Calculated properties

Crystal & Symmetry & System & observed & Method & Result \\
\hline
NbWSn2S8 & Cm & +1% uniaxial strain along [100] & - & PBE+D3(BJ) & density of states within about 0.4 eV of the Fermi level 0.366 states/eV per atom; energy relative to the unstrained cell 0.055 meV/atom; uniaxial stress, positive in tension 0.250 GPa \\
Co3S4 & Fd-3m & +2.25% biaxial strain in the (001) plane, other dimensions held & - & GGA-PBE & density of states within about 0.4 eV of the Fermi level 0.663 states/eV per atom \\
HgBa2Ca2Zn3O8 & P4/mmm & - & - & GGA-PBE & density of states within about 0.4 eV of the Fermi level 0.127 states/eV per atom \\
ZrMo2N3 & P6322 & +2.4% biaxial strain in the (11-20) plane & - & GGA-PBE & density of states within about 0.4 eV of the Fermi level 0.397 states/eV per atom \\
Li2NiCuO4 & Imma & - & - & PBE+U & density of states within about 0.4 eV of the Fermi level 0.286 states/eV per atom; spin polarisation near the Fermi level 93.67 %; largest spin moment on one atom 0.956 μB \\
filled skutterudite NaFe4Sb12 & - & +3% isotropic strain within the (001) plane & unstrained NaFe4Sb12 (filled skutterudite, Im-3): ordered moment = 0.6 μB (powder, for Fe, 2 K, neutron diffraction) & GGA-PBE & density of states within about 0.4 eV of the Fermi level 0.659 states/eV per atom; spin polarisation near the Fermi level -67.02 %; largest spin moment on one atom 0.893 μB; energy relative to the unstrained cell 22.11 meV/atom; mean in-plane stress, positive in tension 4.849 GPa \\
rhombohedral Ti3NbCo8 & R3m & - & - & GGA-PBE & density of states within about 0.4 eV of the Fermi level 1.427 states/eV per atom \\
NiO & - & sheet & - & GGA-PBE & density of states within about 0.4 eV of the Fermi level 0.837 states/eV per atom; spin polarisation near the Fermi level -35.97 %; largest spin moment on one atom 0.805 μB \\
Zr2Mo5CrN8 & P2/m & - & - & vdW-DF2 & density of states within about 0.4 eV of the Fermi level 0.544 states/eV per atom \\
trigonal NbSiC2 & P3m1 & +1% [11-20] uniaxial strain & - & GGA-PBEsol & density of states within about 0.4 eV of the Fermi level 0.243 states/eV per atom; energy relative to the unstrained cell 0.930 meV/atom; uniaxial stress, positive in tension 2.760 GPa \\
Ru3NiSi8 & Pmmm & on the lattice of Co3NiSi8 & - & LAK & density of states within about 0.4 eV of the Fermi level 0.306 states/eV per atom \\
orthorhombic trinickel boride (Ni3B) & Pnma & - & - & r²SCAN & density of states within about 0.4 eV of the Fermi level 0.852 states/eV per atom \\